Computed values

Zn on Hf's site near the interface of amorphous HfO2 on amorphous InGa3Zn2O8, 1.3 Å into the amorphous HfO2 from interface 2, at a site bonded to 6 O / TASK (remark: one site in one model; a metastable level in HSE06; not converged with the cell's size; the same calculation in HSE06 missed its lab check) / thermodynamic charge-state transition energy (-1/-2) measured from the valence band top of amorphous InGa3Zn2O8: 0.40 eV